First-principles data

crystal; system; theory; remark; C_Q(⁶⁷Zn) [MHz]
gallium zinc oxide (amorphous, 1 Ga per 2 Zn); Zn atom (bonded to 4 O at 1.93 to 1.99 Å), pristine, quenched model 3; LAK on r²SCAN geometries; "such values missed their lab check; a learned potential made the glass"; -16.6
indium zinc oxide (amorphous, 1 In per 5 Zn); Zn atom (bonded to 4 O at 1.93 to 2.00 Å), pristine, quenched model 3; r²SCAN with semicore states; "such values missed their lab check; a learned potential made the glass"; 10.5